| crystal | symmetry | case | theory | remark | result |
|---|---|---|---|---|---|
| Ru2IrCo3Ni2 | No. 47 | - | OFR2 | doubtful: it includes the strain energy of another functional's geometry | E_f 0.11 eV per atom |
| rhombohedral BiAlO3 | No. 161 | - | DFT-HSE06 | - | computed band-gap energy 4.02 eV |
| Ag3TeO3F3 | No. 146 | - | DFT-r2SCAN | - | average volume per atom 14.2 Å³/atom |
| Be2Zn2STe3 | No. 160 | +3.38% shear strain between [11-20] and [0001] | DFT-HSE06 | - | computed band-gap energy 1.67 eV |
| La4GeAsTe2 | No. 10 | -0.5% biaxial strain in the (010) plane | PET-MAD-S 1.6 (machine-learned potential) | - | average volume per atom 32.2 Å³/atom |
| ScPb2TaO6 | P4/mmm | at 8 GPa | DFT-r2SCAN | doubtful | CBM effective mass 0.46 m_e |
| VPtSe4 | No. 12 | - | rev-vdW-DF2 | - | DOS within ~0.2 eV of EF 0.424 states/eV per atom; spin polarization ratio near the Fermi energy 62.00 %; largest local spin magnetic moment μ_spin 1.283 μB |
| IrO3 | No. 167 | -2% biaxial strain in the (11-20) plane | MACE-MPA-0 (machine-learned potential) | - | average volume per atom 11.1 Å³/atom |